First-principles data

According to HSE06, a Sb substitutional (SbC) in C (space group Fd3̄m) (charge 0, spin 1/2, about C3v symmetry, nucleus: C with 4 C at 1.52 to 1.57 Å, 2.58 Å from the atom with the most spin, mean of 3 alike) (remark: the cell is far too small for this state) has a ¹³C hyperfine A-tensor eigenvalue closest to zero of 37.0 MHz, a principal ¹³C hyperfine coupling constant of intermediate magnitude of 37.5 MHz, a largest-magnitude principal value of the ¹³C hyperfine tensor of 37.7 MHz and a core polarisation term of the ¹³C isotropic HFCC of 1.25 MHz.

According to HSE06, Al on Si's site next to vanadium (V, which isn't a vacancy) on Si's site in 4H-SiC (space group P63mc) (4H polytype, charge -1, spin 1/2, on the hexagonal site of Si and the quasi-cubic site of Si, about Cs symmetry, nucleus: C with 2 Si at 1.84 Å, 1 V at 1.92 Å and 1 Al at 2.00 Å, 1.92 Å from the atom with the most spin) has a ¹³C hyperfine A-tensor eigenvalue closest to zero of -20.7 MHz, a principal ¹³C hyperfine coupling constant of intermediate magnitude of -20.7 MHz, a largest-magnitude principal value of the ¹³C hyperfine tensor of -27.1 MHz and a core polarisation term of the ¹³C isotropic HFCC of 4.72 MHz.